DFT results

We ran HSE06+D3 on InSCl in R3m and found that its computed smallest direct gap is 3.201 eV, its shear modulus (Hill average) is 9.51 GPa, its Young's modulus (Hill average) is 24.88 GPa, its elastic constant C11 is 60.36 GPa, its elastic constant C12 is 18.03 GPa and its elastic constant C13 is 12.00 GPa.
We ran PBEsol on Rb4BeAsP in R3m and found that its computed smallest direct gap is 1.001 eV.
When AlNbF8 in Amm2 is calculated with GW (G0W0@PBEsol), the computed smallest direct gap is 9.679 eV and the median energy of the optical transitions is 16.98 eV.
When cubic K2SnCl6 in Fm-3m (+2% biaxial strain in the (001) plane) is calculated with GW (G0W0@PBEsol), the computed smallest direct gap is 4.933 eV.